Calculated properties

At the r²SCAN level, YCo2Ge2 (I4/mmm) (no spin) shows a ΔEf of -0.55 eV per atom.
At the r²SCAN level, Zr₉O₂N₄ (C2/m, #12) shows a ΔEf of -1.80 eV per atom.
At the r2SCAN+U level, Nb8Mo7SbO32 (Fmmm) shows a ΔEf of -2.52 eV per atom.
According to r²SCAN, NiRh₁₄ (P4₂/mnm, #136) has a ΔEf of 0.21 eV per atom.
According to r²SCAN, In₂SnO₅ (Cmcm, #63) has a ΔEf of -1.80 eV per atom.
At the r²SCAN level, W₃Ga₂ (P4/mbm, #127) shows a ΔEf of 0.31 eV per atom.
According to r2SCAN+rVV10, Sc₃CuGe₃ (C2/m, #12) has a ΔEf of -0.80 eV per atom.
At the r²SCAN level, indium tellurate (In₂TeO₆) (P4₂/mnm, #136) shows a ΔEf of -1.56 eV per atom.
At the HSE level, Cu₂MgSiSeS₃ (Cm, #8) shows a ΔEf of -0.81 eV per atom.
According to r²SCAN, Sr4Bi3 (I-43d) has a ΔEf of -1.09 eV per atom.
At the HSE level, chalcopyrite CaGeN₂ shows a ΔEf of -0.66 eV per atom.
At the r²SCAN level, cubic calcium metatantalate shows a ΔEf of -3.20 eV per atom.
According to r²SCAN, Ba₂₄Ge₇O₃₆(CO₄) (I4̄m2, #119) has a ΔEf of -2.71 eV per atom.
According to r²SCAN, hP12-tungsten diboride (P6₃/mmc, #194) has a ΔEf of -0.33 eV per atom.
At the r2SCAN+rVV10 level, ScOs2 (Fd-3m) shows a ΔEf of -0.32 eV per atom.
At the r²SCAN level, Co₁₅B₁₆Sb (Cm, #8) shows a ΔEf of -0.08 eV per atom.
According to HSE, Ag₂CdSiO₄ (I4̄, #82) has a ΔEf of -1.34 eV per atom.
At the r2SCAN+rVV10 level, SrMnSb₂ (P4/nmm, #129) shows a ΔEf of -0.76 eV per atom.
At the r²SCAN level, kappa-phase Zr₉Mo₄Fe shows a ΔEf of -0.04 eV per atom.
According to r²SCAN, SrCaYRuO₆ (P2₁, #4) has a ΔEf of -2.72 eV per atom.
According to r²SCAN, ScSbS₃ (P2₁/m, #11) has a ΔEf of -1.20 eV per atom.
At the r2SCAN+D4 level, zirconium monochloride (ZrCl) (R3̄m, #166) shows a ΔEf of -1.58 eV per atom. As measured, ZrCl (R-3m) has a formation enthalpy of -63 kcal/mol (single crystal, 298.15 K).
According to r2SCAN+U, Sr₄Cu₂O₇ (P2₁/c, #14) has a ΔEf of -2.22 eV per atom.
According to r²SCAN, Hf₃Si (P4₂/n, #86) has a ΔEf of -0.55 eV per atom.